Calculated properties

| Formula | Space group | Method | Result | experiment |
|---|---|---|---|---|
| rhombohedral Ca2CuO2Cl | R-3m | r2SCAN meta-GGA | net magnetic moment μ 0.00 μB/atom | - |
| rhombohedral CuGaF6 | R-3 | DFT (PBE) | atomic volume 12.1 Å^3/atom | - |
| MnInOsO6 | P-421m | r2SCAN meta-GGA | atomic volume 10.9 Å^3/atom | - |
| tetragonal MnBeSi | P4/nmm | r2SCAN+rVV10 | net magnetic moment μ 0.00 μB/atom | - |
| AlPNCl5 | P-1 | r2SCAN+rVV10 | theoretical density 2.00 g/cm3; energy relative to the most stable decomposition products 54 meV/atom; cohesion energy 3.59 eV atom⁻¹ | AlPNCl5 (phase not stated): density 1.91 g/cm³ (single crystal, triclinic, X-ray density) |
| rhombohedral LiPt2Se3 | R-3m | HSE06 hybrid DFT | computed direct gap Eg^dir 1.25 eV | - |
| tetragonal HgBeF4 | I41/amd | HSE06 hybrid DFT | computed VBM–CBM gap 5.19 eV | - |
| Ni2CoF6 | P42/mnm | r2SCAN+U | ΔHf -2.33 eV atom⁻¹ | - |
| tetragonal KLi6AsSe2 | P4/nmm | HSE06 hybrid DFT | computed VBM–CBM gap 2.42 eV | - |
| YAcO2Cl2 | Imma | mBJ | computed difference between the lowest direct gap and the fundamental band gap in mBJ 0.11 eV | - |
| Mn2Ni2AsP | P-4m2 | r2SCAN meta-GGA | ΔHf -0.44 eV atom⁻¹ | - |
| orthorhombic CrO3 | Ama2 | HSE06 hybrid DFT | atomic volume 17.9 Å^3/atom | - |
| tetragonal K2HfI6 | I4/m | r2SCAN+rVV10 | net magnetic moment μ 0.00 μB/atom | - |
| Fe2O3 | P-3m1 | r2SCAN+U | ΔHf -1.65 eV atom⁻¹ | Fe2O3 (α, R-3c): formation enthalpy -824.2 kJ/mol (298 K) |
| BeCrO4 | I-4 | r2SCAN meta-GGA | theoretical density 2.34 g/cm3 | - |
| tetragonal Y2Cr2O7 | I41/a | r2SCAN+U | net magnetic moment μ 0.36 μB/atom | - |